Calculated properties

DFT (r2SCAN) predicts that interstitial oxygen in low-density amorphous InGaZnO<sub>4</sub> (5.53 g/cm³) (at a site where it rests at charge 0 as a peroxide ion, with O bonded to Zn at 2.06 Å, Ga at 2.28 Å, In at 2.38 Å, and O bonded to Zn at 2.01 Å, In at 2.19 Å) (remark: a learned potential made the glass; not checked against measurements, and a related check on crystals missed; one site in one model) has a (2-/0) CTL above the VBM of 0.81 eV.
DFT (r2SCAN) predicts that the Ge<sub>Al</sub>-Zn<sub>Al</sub> complex in corundum (Al<sub>2</sub>O<sub>3</sub>) (minimum-energy configuration at every charge state) (remark: the pair may not be bound; its two charges lie on unlike sites or axes; not checked against measurements) has a (2-/0) CTL above the VBM of 5.33 eV, a d(E<sub>T</sub> − E<sub>V</sub>)/dp, 0/-2 level of 38 meV/GPa and a pressure derivative of the (0/-2) level depth below the conduction-band minimum of 12 meV/GPa.
HISS predicts that the Ti<sub>Y</sub> defect in C-type Y<sub>2</sub>O<sub>3</sub> (Y sublattice position coordinated by 6 O atoms, mean separation 2.28 Å, total spin magnetization 0 μB (charge state +1), 1 μB (charge state 0)) (remark: this method missed its lab check) has a (0/+) CTL above the VBM of 3.85 eV and a (0/+) CTL below the CBM of 2.58 eV.
DD-r2SCAN predicts that the N<sub>O</sub>-V<sub>La</sub> complex in rhombohedral perovskite AlLaO<sub>3</sub> (minimum-energy configuration at every charge state) (remark: its two charges lie on unlike sites or axes; not checked against measurements) has a (+/2+) CTL above the VBM of 1.61 eV.
DFT (r2SCAN) predicts that an interstitial metal atom, Mo, in a-SiN:H with hydrogen concentration of 20 at.% (averaged over the lowest-energy site in each cell) (remark: not checked against measurements; the glass is a bond-switching model; the guest binds to a flaw of the glass in some cells) has a (+/3+) CTL above the VBM of 0.47 eV.
DFT (r2SCAN) gives the C<sub>O</sub>-Sn<sub>Hf</sub> complex in monoclinic HfO<sub>2</sub> [P2<sub>1</sub>/c] (O sublattice position coordinated by 4 Hf atoms, mean separation 2.20 Å, total spin magnetization 1 μB (charge state -1), 0 μB (charge state -2)) (remark: one charge is never the lowest (negative U); this method missed its lab check) a (2-/-) CTL above the VBM of 2.31 eV and a (2-/-) CTL below the CBM of 2.27 eV.
G0W0@r2SCAN + r2SCAN relaxation energies gives the Pd<sub>Zr</sub> defect in ordered Hf<sub>0.5</sub>Zr<sub>0.5</sub>O<sub>2</sub> [P-1] (alloy with an ordered atomic arrangement) (remark: less sure for a partly filled d or f shell; the host's gap may be too narrow; not converged with the cell's size; not checked against measurements) a (3-/2-) CTL above the VBM of 4.39 eV.
HISS predicts that the Ge<sub>Si</sub>-H<sub>i</sub> complex in 4H-SiC (cubic-like Si lattice site (k), N↑ − N↓ = 0 at charge +1 and 1 at charge 0 (moments in μB), local-minimum but not lowest-energy structure at charge +1) (remark: one charge is never the lowest (negative U); this method missed its lab check) has a (0/+) CTL above the VBM of 2.75 eV and a (0/+) CTL below the CBM of 0.93 eV.